DFT results

Q: What does r2SCAN give for wurtzite GaN with Gd on 8.33% of the cation sites ((0001) film at -2% biaxial strain, one quasi-random Ga44Gd4N48 cell, uniform polarization reversal through the layered hexagonal structure) (remark: not checked against measurements)?
A: The switching barrier is 571.2 meV per formula unit and the energy of the reversed state relative to the start, with the dopants left in place is 0.4 meV per formula unit.